DFT results

| crystal | symmetry | system | method | remark | result |
|---|---|---|---|---|---|
| orthorhombic YNiAl3 | Pnma | r2SCAN structure, axes b < a < c | GGA-PBEsol | - | a-axis ρ₀λ figure of merit in the constant-mean-free-path approximation 31.0 ×10⁻¹⁶ Ω m²; product of bulk resistivity and electron mean free path for current along b, with constant mean free path 9.75 ×10⁻¹⁶ Ω m²; ρλ along the c axis at constant λ 41.5 ×10⁻¹⁶ Ω m²; ratio λ/⟨σ⟩ of mean free path to direction-averaged conductivity (constant λ) 18.9 ×10⁻¹⁶ Ω m² |
| Re(0001) with 3.8×10¹⁴ Cl/cm² on its terrace | - | etch step *ReCl3 + *Cl → ReCl4(g) (the Re is an adatom, and takes Cl from the terrace), 1.05 nm² cell | RPBE//r2SCAN+rVV10 | not checked against measurements; the path was followed in a higher electronic state | reaction energy excluding product desorption 0.41 eV |
| a-HfO2 with a surface OH coverage of 6.7 per nm² | - | (cyclopentadienyl)tris(dimethylamido)hafnium adsorbed on a full inhibitor layer of trimethoxy(propyl)silane (bound by Si(nPr)(OMe)3 + H* → SiC5H13O2* + CH4O; 2.5 per nm²), 1.19 nm² cell, gas at 10 Pa | transition-state theory on r2SCAN+rVV10 | not checked against measurements; one patch of a glass that a learned potential made; with estimated vibrations | log10 θ_mol,eq (fractional, non-reactive) at 250 °C -9.2 |
| an O vacancy near the interface of GeO2 on Ge(001) | - | 0.6 Å into the amorphous GeO2 from interface 1, total charge +1, reaction: among the atoms of Ge-H-Ge, a step that breaks Ge-H and forms Ge-Ge and O-H | r²SCAN | one path at one site in one model; a more direct path may be much lower; may include a change elsewhere in the stack; more than one step, with one saddle converged; the products have a lower arrangement; not checked against measurements | reverse reaction barrier 0.99 eV |
| B_Te point defect in suspended monolayer 2H-MoTe2 | - | - | HSE | such sites, shapes and spins missed their lab check | spin magnetic moment per supercell, charge state +1 0.0 μB; d_min(B–Mo) in charge state +1 2.05 Å; Q_B(B) at q = +1 -0.48 e; spin magnetic moment per supercell, charge state 0 1 μB; d_min(B–Mo) in charge state 0 2.08 Å; Q_B(B) at q = 0 -0.46 e |
| pristine NiAl(110) | - | S atom (bonded to H and C, and to Ni of the surface) of intact adsorbed MeSH, coverage 1.08 per nm² | r2SCAN ΔSCF on r2SCAN+rVV10 geometries | not checked against measurements | core-level S 2p3/2 binding-energy shift (relative to S bonded to H and C in gaseous MeSH, after adding the adsorbate-free surface's work function) -0.84 eV; initial-state part of the S 2p3/2 shift (relative to S bonded to H and C in gaseous MeSH, after adding the adsorbate-free surface's work function) 2.34 eV; final-state (screening) part of the S 2p3/2 shift (relative to S bonded to H and C in gaseous MeSH, after adding the adsorbate-free surface's work function) -3.18 eV |
| otherwise clean silicon (001)-2×1 surface with one carbon atom just beneath the site | - | reaction H* + H* → H2(g) (recombinative desorption) at neighbouring atoms of two dimers in one row (Si-H and Si-H), 2.36 nm² cell | rev-vdW-DF2//r2SCAN+rVV10 | not checked against measurements; a bare dimer is flat rather than buckled in some state; a state with two lone dangling bonds may have a lower, spin-polarized form | reaction energy to the separated products 2.07 eV; surface reaction energy excluding product desorption 2.03 eV; desorption energy of the gas-phase product 0.04 eV |
| CH2CHCH2-precovered Rh(111) (3.0 CH2CHCH2 per nm²) with adsorbed CH2OH | - | 1.01 nm² cell | rev-vdW-DF2 | - | Bader charge on the adsorbate (net) -0.14 e; work-function difference between the surface with and without the adsorbate -0.04 eV; highest-frequency harmonic mode of the adsorbate 3492 cm^-1 |
| the gas-phase dissociative ionization e⁻ + MoMeF5 → MoMeF4⁺ + F + 2 e⁻ | - | - | PBE0-D3(BJ)//ωB97X-D3(BJ) | not checked against measurements; a ground state's spin is unsure | thermochemical onset at 0 K 12.40 eV |
| reduced-density amorphous InGaZnO4 (ρ = 4.75 g cm⁻³) | - | In atom (neighbours O at 2.04, 2.09 and 2.18 Å; nearest metal Zn at 2.77 Å; 3.41 Å from the defect) with the most spin in its sphere at an O vacancy holding one H (charge 0; as H on metal; the missing O was bonded to 2 In and 1 Ga; nearest metals Ga at 1.7 Å, In at 1.9 Å, Ga at 3.3 Å, In at 3.4 Å and Zn at 3.7 Å) | r²SCAN | a learned potential made the glass; this form is never the stable one in HSE06 | spin-up minus spin-down s-electron count in the atomic PAW sphere 0.205 electrons; n_p↑ − n_p↓ within the atomic PAW sphere 0.107 electrons; l = 2 spin population in the atom's PAW augmentation sphere -0.006 electrons |
| gas-phase dissociative electron attachment e⁻ + IrMeF3 → IrMeF2⁻ + F | - | - | CCSD(T)//ωB97X-D3(BJ) | not checked against measurements; a ground state's spin is unsure | thermochemical onset at 0 K 0.39 eV |
| single Rh atom on freestanding graphene with a divacancy whose 4 edge carbons each bind a single H | - | where it lands | r2SCAN+rVV10 | - | Rh Bader charge 0.29 e; m_Hirshfeld(Rh) 0.58 μB; total spin moment M_tot 1 μB; nearest-neighbor Rh–C distance 2.10 Å |